PdLiRbAs2 (Cmcm, #63) was studied in r²SCAN, where its ε_∞ equals 11.99, its lowest optical phonon frequency ω_opt(Γ) equals 56 cm^-1 and its top of the phonon spectrum at Γ with the LO–TO correction applied equals 295 cm^-1.
Within r²SCAN, CsBC7 (P-6m2, #187) is found to have a ΔH_f of -0.14 eV/atom.
Within r²SCAN, InTi3B4 (R-3m, #166) is found to have a ΔH_f of -0.89 eV/atom.
Within r2SCAN+rVV10, TaCdAgS4 (I222, #23) is found to have a ΔH_f of -0.70 eV/atom.